Calculated properties

Formula  Case  Theory  Optical absorption coefficient at 248 nm (HSE06 bands) [per μm]  Electronic dielectric constant ε∞ (HSE06, IPA)
stannite Cu₂MgSnSe₄  wavelength: 248  HSE06 with independent particles  69.52  6.86